First-principles data

In experiments on unstrained SiC (3C, F-43m), the smallest direct gap is 6.0 eV (298 K). According to HSE, 6H-silicon carbide in P63mc (biaxially strained by +1% in the (10-10) plane) has a calculated E_g^dir of 4.123 eV. At the HSE level, Ni2AuSn2 intermetallic in P3m1 (under 6 GPa pressure) (remark: without LO-TO splitting) shows a highest phonon wavenumber at q = 0 (without LO–TO splitting) of 258 cm^-1. At the GGA-PBEsol level, WAlS3O in P-1 shows a density ρ of 5.170 g/cm3, an average nearest-neighbor distance ⟨d_NN⟩ of 2.178 angstrom, a unit-cell parameter a of 5.378 angstrom, a lattice parameter b of 6.534 angstrom, a c-axis length of 6.730 angstrom and an average bond length from O to its 3 closest atoms of 2.191 angstrom. At the r²SCAN level, titanium dioxide(B) (uniaxial strain ε = +1.5% along [001]) shows a distance from oxygen to the furthest atom in its first coordination sphere of 2.160 angstrom and an average strain perpendicular to the loading direction of -0.466 %. According to MACE-MPA-0 (machine-learned potential), PtAu3 in C2/m has a formation energy of 0.03 eV per atom. At the MACE-MPA-0 (machine-learned potential) level, ReMo2Mn in F-43m (remark: not the ground state) shows a polycrystalline longitudinal elastic wave velocity v_l of 5.638 km s⁻¹, a S-wave velocity of the polycrystalline material of 2.973 km s⁻¹ and a θ_D from elastic constants of 404.4 K. According to r²SCAN, ordered InAs0.75Sb0.25 in Pmm2 has a formation energy of -0.34 eV per atom. At the HSE level, ordered Mo0.75W0.25C in Cm shows a calculated band gap of 0.00 eV.